Crystal & System & Method & Remark & Ta 4f7/2 core-electron binding energy (CEBE) from E$_{F}$ on a scale anchored to one measured line [eV] \\
\hline
distorted, bare (100) slab of cubic TaN & surface Ta atom (bonded to 5 N, and to O of the adsorbate; 0.5 Å below the adsorbate-free surface's top heavy atom; one of 2 alike) beside reacted acetylacetone (enol) (split into C5H7O (on Ta) and OH (on Ta)), θ = 0.65 nm⁻² & r2SCAN ΔSCF on r2SCAN+rVV10 geometries & its lab check passed, but had no case like this; the thin slab distorts; the surface is metastable, as it has a lower form; the slab is probably too thin, so it may be 0.4 eV off; its calibration, in a metal, may not carry over; other products may be lower & 24.12 \\